Calculations on the initial uptake of methylsilane with no inhibitor on bare Si(100), with buckled dimers (p(2×2)) versus amorphous Si2N2O with 1.7 NH2, 3.4 OH and 3.4 NH per nm² (precursor at 10 Pa) with transition-state theory on r2SCAN+rVV10 (no better than guessing on published processes) (remark: this method missed its lab check on sticking probabilities; first steps on ideal surfaces, not a film's selectivity; one patch of a glass that a learned potential made; the slab has a lower form; this approach missed its lab check on selectivity; uptake on bare Si may be too low) yield a common logarithm of the uptake rate on bare Si normalized to that on Si2N2O at 400 °C of 9.4 and a common logarithm of the uptake rate on bare Si normalized to that on Si2N2O at 500 °C of 8.1.